compound; symmetry; case; experiment; theory; remark; result
Ba2RuPbS6; P4/mmm; at 3 GPa; -; r²SCAN; -; volumetric strain -4.458 %
Ni2FeGaN; P4/mmm; -; -; HSE06; -; "density of states within about 0.2 eV of the Fermi energy 0.191 states/eV per atom; spin polarization near EF -12.24 %; GH 79.72 GPa; Hill Young's modulus EH 205.8 GPa; elastic stiffness constant C11 296.2 GPa; elastic stiffness constant C12 102.8 GPa"
Co3Al4; I4/mmm; +1.5% biaxial strain in (001), no Poisson relaxation; -; HSE06; -; "density of states within about 0.2 eV of the Fermi energy 0.172 states/eV per atom; spin polarization near EF 27.87 %; maximum site-projected spin moment 1.672 μ_B"
AlAsSiS; P3m1; (0001) biaxial strain, ε = +1%; -; rMGGAC; -; electron band mass 0.60 mₑ
Y2SiCrO8; I-4; -; -; PBEsol; -; calculated VBM–CBM gap 0.87 eV
Fe2Rh5Si; Pbam; -; -; r2SCAN+rVV10; -; "density of states within about 0.4 eV of the Fermi energy 0.503 states/eV per atom; spin polarization near EF 12.01 %; maximum site-projected spin moment 3.439 μ_B"
NaCdSi; P4/nmm; cell parameters taken from NaAlSi; -; PBEsol; -; density of states within about 0.2 eV of the Fermi energy 0.298 states/eV per atom
MgCd3Ga5; Fmm2; shear strain of +1.2% between the [100] and [001] directions; -; r²SCAN; -; "mean nearest-neighbour (NN) spacing 2.933 Å; min. Mg–1NN distance 2.952 Å; longest center-to-vertex distance in the Mg coordination polyhedron 3.064 Å"
SrMgPF; P4/nmm; -; -; GLLB-SC; -; electron band mass 0.48 mₑ
Ti5Pb3; P63/mcm; +2.4% strain along the [0001] axis, no transverse cell relaxation; -; r²SCAN; -; calculated VBM–CBM gap 0.00 eV
cubic titanium(IV) sulfide; -; (110) biaxial strain, ε = +1%; unstrained TiS2 (C6, P-3m1): optical gap = 0.7 eV (298 K, Ti1+xS2, x near 0); PBEsol; -; calculated VBM–CBM gap 0.00 eV
CoPt4; I4/mmm; +1.6% biaxial strain in the (001) plane, other dimensions held; -; PBEsol; -; "mean nearest-neighbour (NN) spacing 2.680 Å; min. Co–1NN distance 2.624 Å; longest center-to-vertex distance in the Co coordination polyhedron 2.764 Å"
Pb2FeNbO6; Fm-3m; -; -; LDA; not the ground state; net spin moment 0.45 μ_B/atom
SbGaO3; Pm-3m; -; -; PBEsol; doubtful: two programs disagree under PBEsol; reciprocal of the direction-averaged inverse hole effective mass 1.566 mₑ
CrFeCo4Al2; R-3m; -; -; PBEsol; -; "polycrystalline shear wave velocity 3.807 km/s; Debye temperature ΘD from the average sound velocity 565.5 K"
VW3S4Te4; P3m1; -; -; PET-OMat-S (machine-learned potential); doubtful: it includes the strain energy of another functional's geometry; E_form -0.27 eV atom⁻¹